Q: What does HSE give for lutetium at the barium position (Lu_Ba) in BaCu3O4 (No. 65) (1 in every 4 substituted) (remark: doubtful: the moment doesn't fit the electron count, so bands are partly filled on this k-mesh)?
A: The calculated largest Eg near the Fermi energy is 2.161 eV, the calculated highest occupied to lowest unoccupied eigenvalue gap is 0.000 eV, the total spin moment ms of the cell is 4.75 μB and the largest on-site spin moment is 0.646 μB.

Task: estimate the HISS result for Li4MoO5 (No. 2).
Answer: calculated largest Eg near the Fermi energy 5.018 eV and calculated highest occupied to lowest unoccupied eigenvalue gap 5.018 eV

Q: What does r²SCAN give for hafnium at the niobium position (Hf_Nb) in Nb2Mo2C3 (No. 12) (1 in every 8 substituted)?
A: The unit-cell edge length a is 10.45 Å, the lattice parameter b is 3.123 Å, the unit-cell parameter c is 5.389 Å, the average bond length at the dopant site (5 nearest neighbors) is 2.265 Å and the lattice volume change on a per-atom basis is 0.898 %.

Task: estimate the r²SCAN result for the (110) face of Sc2PdCu (No. 123) (d_slab = 4.6 Å).
Answer: γ_surf 1.3 J/m²

Q: What does r²SCAN give for Y substituting for Sr (site 1 of 2) in Sr3SbO6 (R-3) (1 in 12)?
A: The unit-cell edge length a is 5.984 Å, the unit-cell parameter c is 14.50 Å, the average bond length at the dopant site (6 nearest neighbors) is 2.224 Å and the lattice volume change on a per-atom basis is -2.954 %.

Task: estimate the DFT-LDA result for a neutral In vacancy (site 2 of 5) in In5GaAs2Sb4 (Pm) (24-atom cell).
Answer: electronic DOS in a window of about ±0.4 eV centered on the Fermi energy 0.449 states/eV per atom

Task: estimate the TASK result for CuAgHgSiSe2Te2 (No. 39).
Answer: calculated band gap Eg 1.0 eV

Task: estimate the r²SCAN result for the neutral helium interstitial (He_i) in MnAu2 (No. 62) (periodic cell with 24 atoms).
Answer: maximum host-atom displacement 0.466 Å

Task: estimate the GGA-PBEsol result for selenium at the sulfur position (Se_S) (4-fold site) in lacunar spinel V4AlS8 (No. 216) (1 in every 16 substituted).
Answer: electronic DOS in a window of about ±0.4 eV centered on the Fermi energy 0.572 states/eV per atom, spin polarisation near the Fermi level 7.34 %, total spin moment ms of the cell 1.78 μB and largest on-site spin moment 0.612 μB

Q: What does r²SCAN give for the (100) surface of Pt5Cu2Ga (Pbam) (8.1 Å film)?
A: The γ_surf is 2.0 J/m².

Q: What does BEEF-vdW give for the (100) surface of MgHfZn (P4/nmm) (6.4 Å film)?
A: The vacuum work function is 3.8 eV.

Task: estimate the r2SCAN+SOC result for the (101) surface of MoCu (P4/mmm) (8.7 Å film).
Answer: γ_surf 2.3 J/m²

Task: estimate the r2SCAN+D3(BJ) result for a neutral vacant sodium site (Va_Na) (next to 2 Cl and 4 H) in Na5HCl4 (No. 139) (30-atom supercell, referenced to the pure elements).
Answer: formation energy 3.4 eV

Task: estimate the r²SCAN result for a neutral platinum interstitial (Pt_i) in ZrPt5Zn4 (No. 123) (40-atom supercell, referenced to the pure elements).
Answer: formation energy 4.1 eV

Q: What does r²SCAN give for a neutral Pt-on-Rh antisite in Rh2Pt (I4/mmm) (27-atom cell)?
A: The mean radial displacement of the defect's first coordination shell (positive outward) is 0.017 Å and the maximum host-atom displacement is 0.019 Å.

Task: estimate the BLYP result for manganese at the vanadium position (Mn_V) in Ta2VMoC2 (No. 156) (1 in every 4 substituted) (remark: doubtful: it includes the strain energy of another functional's geometry).
Answer: substitution energy 1.0 eV